Calculated properties

MoI3 adsorbed on Mo(321) by r2SCAN+rVV10//rev-vdW-DF2 (remark: the same calculation in rev-vdW-DF2 missed its lab check on binding energies; a bond is so stretched that an adsorbate may be little more than its pieces; some starts fell apart, so it may be short-lived) -> harmonic free energy of adsorption at 10 Pa and 200 °C -7.02 eV, harmonic free energy of adsorption at 10 Pa and 300 °C -6.72 eV, harmonic free energy of adsorption at 10 Pa and 400 °C -6.44 eV